MgSr2NSb [#123] | PET-OMAD-S (machine-learned potential) (remark: doubtful: the cell and its end members may not have kept one structure) | Sr3NSb–Mg3NSb mixing energy (Pm-3m endmembers as reference): 18.00 meV per atom